First-principles data

Within DD-PBE0 on r2SCAN+rVV10 geometries, Pb-doped Sr5Ti4O13 (Ruddlesden-Popper phase, 4 Sr replaced per 2 formula units) (lowest-energy arrangement identified, zero stress, space group P-1) (remark: not checked against measurements) is found to have a calculated electronic band gap of 3.08 eV.

Within HSE06 on r2SCAN+rVV10 geometries, (Be, Ti) co-doped layered hexagonal GaN with 12.5% Be and 12.5% Ti on the cation sites, layers held flat (zero stress, one Ga36Be6Ti6N48 special quasirandom structure (SQS)) (remark: this method missed its lab check) is found to have a calculated electronic band gap (counting any defect levels) of 2.43 eV.

Within HSE06 on r2SCAN+rVV10 geometries, polar orthorhombic Hf0.5Zr0.5O2 (space group Pca2_1) with 3.12% of the cations replaced by La and 1.56% of the anions replaced by H (no applied stress, one quasirandom Zr16Hf15LaO63H supercell, single-domain homogeneous reversal by way of the T phase (P4_2/nmc)) is found to have a calculated electronic band gap (at the transition state) of 5.71 eV.

Within HSE06 on r2SCAN+rVV10 geometries, polar orthorhombic (Pca21) Hf0.5Zr0.5O2 ((011) film at +2% biaxial strain, one quasi-random Hf16Zr16O64 cell, uniform polarization reversal through the tetragonal structure) (remark: the tetragonal structure is distorted) is found to have a calculated electronic band gap (at the transition state) of 5.98 eV.

AlN in the NaCl (B1) structure containing 4.17% strontium and 4.17% zirconium on the metal sites (zero stress, one Al44Sr2Zr2N48 special quasirandom structure (SQS)) was studied in HSE06 on r2SCAN+rVV10 geometries (remark: this method missed its lab check), where its calculated electronic band gap (counting any defect levels) equals 3.72 eV.

yttrium-doped wurtzite AlN (33.3% of cation sites) ((0001) epitaxial film, biaxial strain of 0%, alloy modelled by one Al32Y16N48 SQS, spatially uniform P reversal passing through hexagonal BN-like layers) was studied in HSE06 on r2SCAN+rVV10 geometries, where its calculated electronic band gap (at the transition state) equals 2.76 eV.

Within HSE06 on r2SCAN+rVV10 geometries, perovskite CaTiO3:Mg,Nb (1 Mg_Ti + 2 Nb_Ti per 8 f.u.) (relaxed to zero stress, lowest-energy configuration sampled, SG P1) (remark: not checked against measurements) is found to have a calculated electronic band gap of 3.86 eV.

Within HSE06 on r2SCAN+rVV10 geometries, rock salt AlN with Be on 4.17% of the cation sites and Ge on 4.17% of the cation sites (stress-free, one quasi-random Al44Be2Ge2N48 cell) (remark: this method missed its lab check) is found to have a calculated electronic band gap (counting any defect levels) of 4.50 eV.